Task: estimate the r²SCAN result for LaMn₂Pt₃ [P6/mmm].
Answer: log moment slope with log volume 0.45 and hydrostatic bulk modulus 137 GPa

Task: estimate the r²SCAN result for Ir₂La₂O₇ [Fd3̄m].
Answer: log moment slope with log volume 2.31 and hydrostatic bulk modulus 200 GPa